1. gaseous Mo(NtBu)Cl, name: (tert-butylimido)chloromolybdenum: binary-encounter-Bethe (BEB) theory on Hartree-Fock orbitals with an ωB97M-V threshold (remark: not checked against measurements; Hartree-Fock's electronic state may differ from DFT's) 50 eV total electron ionisation (EI) cross-section 18.6 Å², 70 eV total electron ionisation (EI) cross-section 19.7 Å², 100 eV total electron ionisation (EI) cross-section 19.2 Å², 200 eV total electron ionisation (EI) cross-section 15.3 Å², 500 eV total electron ionisation (EI) cross-section 9.01 Å², 1000 eV total electron ionisation (EI) cross-section 5.47 Å²
2. amorphous InGaZnO4 of low density (5.24 g/cm³), 24 In atoms, defect-free, quenched sample 4: r2SCAN (remark: not checked against measurements; a learned potential made the glass) atom-to-atom spread (1σ) of the initial-state In 1s shift 0.35 eV, most negative initial-state In 1s XPS chemical shift from the mean binding energy -0.57 eV, maximum initial-state In 1s CLS (site BE minus the atoms' mean BE) 0.86 eV
3. amorphous AlN, one Ne atom, at one cell's bottleneck, in a ring of 4 Al and 4 N atoms, centred 1.66 Å from the nearest atom of the undisturbed glass, closest contact Ne to Al 2.02 Å: r2SCAN+rVV10 (remark: not checked against measurements; a learned potential made the glass; bonds of the glass change) percolation barrier for permeation through the glass, measured from the free gas 4.11 eV, E_TS − E_min for diffusion (TS: highest point of the easiest path through the glass, min: lowest-energy site) 3.49 eV, ΔE_ZPE for the barrier to permeation 0.05 eV
4. interstitial hydrogen near the interface between amorphous HfO2 and the underlying amorphous InGa3Zn2O8, distance to interface 2 = 0.9 Å, in a-InGa3Zn2O8, CN(O) = 1 at q = +1, CN(Hf) = 1 and CN(Zn) = 2 at q = -1: HSE06 (remark: one site in one model) total spin moment in charge state -1 0.00 μB, nearest-neighbour distance of the H atom (H–Zn), q = -1 1.747 Å, intrinsic atomic orbital (IAO) partial charge of H in charge state -1 -0.53 e
5. gas-phase reaction ReO3I → ReO3 + I: a collision-limit estimate on CCSD(T)//PBE0-D3(BJ) (remark: not checked against measurements) upper-limit estimate of log10(k_∞ / s⁻¹) at T = 200 °C -14.1, upper-limit estimate of log10(k_∞ / s⁻¹) at T = 300 °C -8.8, upper-limit estimate of log10(k_∞ / s⁻¹) at T = 400 °C -5.0
6. bare Mo(110) facet, reaction F* + SiF3* → SiF4 (ligand's removal by a reducing agent's fragment; following SiF4 → SiF3* + F*; the grafted Si is bonded to three Mo of the surface), 1.12 nm² surface cell: transition-state theory on rev-vdW-DF2//r2SCAN+rVV10 (remark: not checked against measurements; a higher saddle may lie on the way; the products lie above the transition state) log10 k (k in s⁻¹) at 100 °C 2.9, log10 k (k in s⁻¹) at 200 °C 4.8, log10 k (k in s⁻¹) at 300 °C 6.1, log10 k (k in s⁻¹) at 400 °C 7.0
7. perovskite-type SrTiO3 in which hafnium replaces 1 of the titanium atoms in 4 formula units, P4 phase, epitaxially strained in the (001) plane to match SrRuO3: r2SCAN+rVV10 (remark: not checked against measurements; functionals give different space groups; for one orientation of the dopants) O character of the VBM 0.97, Ti contribution to the conduction band minimum 0.96
8. reaction Ru(dmbd)(CO)3* → Ru(CH3C(CH)C(CH2)CH3)(CO)3* + H* on Ru(0001) precovered with 0.6 dmbd per nm², 1.59 nm² cell, dmbd: 2,3-dimethylbutadiene: rev-vdW-DF2 (remark: this method missed its lab check on clean surfaces' barriers; DFT didn't follow the whole path) apparent activation barrier, referenced to the gas-phase reactant -3.72 eV, coverage-induced shift of the transition-state energy from its clean-surface value, both relative to the gas phase -0.23 eV
9. a free-standing (010) film of 10 cation layers cut from β (C2/m) Ga2O3, indexed on a 12.2 × 3.0 × 5.8 Å cell, with 2 H2O taken up on each face per 69 Å² cell: PBEsol on r2SCAN+rVV10 geometries (remark: not checked against measurements) energy relative to the bulk β (C2/m) phase and free H2O at 0 K 125.0 meV per cation
10. clean NiSi(010) (Pnma setting, b the shortest axis), C atom (bonded to H and 2 C; one of 2 alike) of intact adsorbed Pt(MeCp)Me3, surface concentration Γ = 0.89 nm⁻²: RPBE ΔSCF on r2SCAN+rVV10 geometries (remark: its lab check passed, but had no case like this; the thin slab distorts; the surface is metastable, as it has a lower form; partly dissociated, with a bond stretched by over 18%; at best metastable, as a reacted form is lower) binding energy E_b of the carbon 1s level with respect to the Fermi energy after calibration to one experimental line 283.92 eV
11. clean (100)-oriented tungsten surface, one impact of a neutral 15 eV He atom, incident at 90° to the surface plane, undeflected path 1.16 Å from one W and 1.63 Å from a second, both in the topmost layer, target temperature 0 K, depth increasing inward from the highest host atom: r2SCAN molecular dynamics (remark: one trajectory, not a mean) total kinetic energy of the slab atoms after 0.5 fs 0.00 eV, total kinetic energy of the slab atoms after 2.9 fs 0.00 eV, total kinetic energy of the slab atoms after 5.3 fs 0.00 eV, total kinetic energy of the slab atoms after 7.8 fs 0.00 eV, total kinetic energy of the slab atoms after 10.5 fs 0.02 eV, total kinetic energy of the slab atoms after 13.9 fs 0.22 eV
12. amorphous Ta2O5 sandwiched between TiN(001) electrodes with 5.2 additional O atoms/nm², O atom (bonded to 3 Ta at 1.98 to 2.18 Å; 4.8 Å into the amorphous Ta2O5 from the electrode's outer plane) in a stack: r2SCAN ΔSCF (remark: atoms' shifts narrowly missed their lab check; one small model of the interface; the oxide's binding energies are probably too high) binding energy of the oxygen 1s core level from the Fermi energy, calibrated using one experimental line 530.57 eV
13. the reaction C2H4* → CH2CH* + H* on Ru/Si-terminated CsCl-type RuSi(110): harmonic transition-state theory on optB88-vdW//rev-vdW-DF2 (remark: the same calculation in rev-vdW-DF2 missed its lab check on barriers) log10 of the forward rate constant in s⁻¹ at 200 °C 3.3, log10 of the forward rate constant in s⁻¹ at 300 °C 4.9, log10 of the forward rate constant in s⁻¹ at 400 °C 6.0, log₁₀(k_−1/s⁻¹), reverse step, per site with θ = 1 for each reacting adsorbate, T = 300 °C 7.5, base-10 logarithm of the reactive sticking coefficient at 300 °C -3.9
14. ceria (CeO2) (Fm-3m), interstitial Si: HSE06 (remark: a lower state may be missing; this method missed its lab check on levels) PL FWHM (300 K, hole capture, initial charge +3) 0.64 eV
15. scandium trialuminide (Al3Sc) (Pm-3m, cubic), vacancy-mediated migration of sodium, replacing aluminum, with an aluminum-site vacancy as its partner: r2SCAN Bader charge on Na in the most stable configuration 0.70 e, m_Na, lowest-energy state 0.0 μB, ground-state relaxation volume 9.1 Å^3, shortest Na-Al distance in the lowest-energy state 2.84 Å, shortest Na-Sc distance in the lowest-energy state 2.90 Å
16. Mn at the coherent interface of Rh(111) with Ru(0001), one solute atom per 0.75 nm², matched at 1:1 surface cells, rotated by 0°, Ru strained by -0.6% and -0.6%: r2SCAN (remark: this method missed its lab check; an idealized interface, with no sites tried inside the Ru; the host has moments that may be an artifact; the conductor would break within itself first) solute-induced change in the work of separation per solute atom in the Rice-Wang model, solute on the Rh side after fracture (negative = embrittling) -0.30 eV, ΔW_sep per unit area, solute staying with the Rh slab on separation -0.06 J/m²